Calculated properties

crystal & symmetry & case & method & result \\
\hline
YRh2NiB & P2/m & Ga substituting for B, 1 in 6 & r2SCAN & lattice parameter along the a axis 4.019 Å; lattice parameter b 4.247 Å; c 4.241 Å; average distance from the dopant site to its 6 nearest neighbors 2.295 Å; relative variation of the volume per atom 4.278 % \\
InAgLi$_{2}$Cl$_{6}$ & R3 & Hg-for-In substitution (HgIn), on 1 of 4 sublattice sites & r2SCAN & lattice parameter along the a axis 6.498 Å; c 17.91 Å; average distance from the dopant site to its 6 nearest neighbors 2.672 Å; relative variation of the volume per atom 0.228 % \\
Sn$_{2}$CdMgAs$_{4}$ & I-4 & Zn-for-Cd substitution (ZnCd), on 1 of 8 sublattice sites & r2SCAN & lattice parameter along the a axis 6.098 Å; c 11.96 Å; average distance from the dopant site to its 4 nearest neighbors 2.505 Å; relative variation of the volume per atom -0.684 % \\
SnIn$_{4}$Ag$_{3}$ & P3m1 & - & r2SCAN & lattice parameter along the a axis 3.221 Å; c 20.30 Å \\
ZnCuTi$_{6}$ & P4/mmm & - & r2SCAN & lattice parameter along the a axis 3.976 Å; c 7.973 Å \\
InAu$_{5}$ & P4/mmm & Ag-for-Au substitution (AgAu) (next to 9 Au and 1 In), on 1 of 20 sublattice sites & r2SCAN & lattice parameter along the a axis 3.600 Å; c 8.540 Å; average distance from the dopant site to its 10 nearest neighbors 2.894 Å; relative variation of the volume per atom -0.068 % \\
Al$_{2}$Ga$_{5}$P$_{3}$As$_{4}$ & P1 & - & r2SCAN & lattice parameter along the a axis 3.948 Å; lattice parameter b 6.829 Å; c 11.83 Å \\
BeZnSi2P4 & I-4 & - & r2SCAN & lattice parameter along the a axis 5.243 Å; c 10.34 Å \\
LaRhAl4Si2 & P4/mmm & In substituting for Al, 1 in 16 & r2SCAN & lattice parameter along the a axis 4.265 Å; c 8.091 Å; average distance from the dopant site to its 9 nearest neighbors 2.848 Å; relative variation of the volume per atom 1.393 % \\
beta-KP$_{2}$BiSe$_{6}$ & - & - & HSE06 & lattice parameter along the a axis 7.027 Å; lattice parameter b 7.925 Å; c 10.46 Å \\
Pb$_{3}$S$_{2}$Se & P2$_{1}$/m & - & r2SCAN & lattice parameter along the a axis 7.401 Å; lattice parameter b 4.272 Å; c 10.47 Å; calculated density 7.672 g/cc; average nearest-neighbor distance ⟨d$_{NN}$⟩ 3.004 Å; interaxial angle β in the conventional cell 90.05 ° \\
YPd4Ga8 & I4/mmm & - & r2SCAN & lattice parameter along the a axis 8.739 Å; c 5.528 Å \\